β-Ga2O3 (C2/m), Ir on Ga's site, charge +1, spin 1/2, on the Ga site with 6 O at a mean 2.00 Å, about Cs symmetry, nucleus: O with 2 Ga at 1.88 Å and 1 Ir at 1.95 Å, 1.95 Å from the atom with the most spin by HSE06 => ¹⁷O Fermi contact term -14.9 MHz, anisotropic part b of the ¹⁷O hyperfine interaction (A∥ = a_iso + 2b) -22.1 MHz, eQV_zz/h at the ¹⁷O nucleus 5.22 MHz, asymmetry parameter η 0.73, net unpaired spin inside the atomic Voronoi polyhedron 0.129 electrons, s-orbital spin population in the atom's PAW sphere 0.003 electrons
zircon (ZrSiO4), lanthanum-on-zirconium substitution (La_Zr), charge +1, spin 1, about C1 symmetry, nucleus: O with 1 Si at 1.66 Å and 2 Zr at 2.23 to 2.29 Å, 5.67 Å from the atom with the most spin by DD-PBE0 on HSE06 geometries (remark: the defect's images may have set the spin's place) => ¹⁷O Fermi contact term -22.7 MHz, anisotropic part b of the ¹⁷O hyperfine interaction (A∥ = a_iso + 2b) -28.8 MHz, net unpaired spin inside the atomic Voronoi polyhedron 0.351 electrons
α-Al2O3 (R-3c), rhenium-on-aluminum substitution (Re_Al), charge +1, spin 3/2, about C3 symmetry, nucleus: O with 3 Al at 1.88 to 2.07 Å and 1 Re at 2.02 Å, 2.02 Å from the atom with the most spin, mean of 3 alike by PBEsol on HSE06 geometries => ¹⁷O Fermi contact term -0.99 MHz, anisotropic part b of the ¹⁷O hyperfine interaction (A∥ = a_iso + 2b) 2.18 MHz, eQV_zz/h at the ¹⁷O nucleus 2.63 MHz, net unpaired spin inside the atomic Voronoi polyhedron 0.093 electrons
rutile (TiO2), iron-on-titanium substitution (Fe_Ti), charge -1, spin 5/2, about D2h symmetry, nucleus: O with 2 Ti at 1.90 to 1.91 Å and 1 Fe at 2.02 Å, 2.02 Å from the atom with the most spin, mean of 2 alike by HSE06 => ¹⁷O Fermi contact term -12.0 MHz, anisotropic part b of the ¹⁷O hyperfine interaction (A∥ = a_iso + 2b) -1.74 MHz, eQV_zz/h at the ¹⁷O nucleus -2.04 MHz, asymmetry parameter η 0.74, net unpaired spin inside the atomic Voronoi polyhedron 0.074 electrons, s-orbital spin population in the atom's PAW sphere 0.007 electrons